{"compound": "unsupported 6-cation-layer ZrO2 (-111) slab cleaved from the monoclinic P21/c phase", "system": "bare, 1 Sn_Zr per 44 Å² cell, dopants in the surface cation layer", "method": "PBEsol on r²SCAN+rVV10 geometries", "remark": "not checked against measurements", "solution energy (taking up rutile SnO2 and giving off monoclinic ZrO2) [eV per Sn]": 0.144, "change in vacuum-level discontinuity on dopant incorporation (surface near the dopants minus remote surface) [eV]": 0.05}